Calculated properties

| Formula | Case | Method | Remark | Segregation energy from an interstitial site in bulk W (negative if bound) [eV] |
|---|---|---|---|---|
| B at the Σ7 (321)[-111] STGB of bcc W | interstitial site of lowest energy, 1 impurity atom per 0.94 nm² | r²SCAN | this method missed its lab check | -3.54 |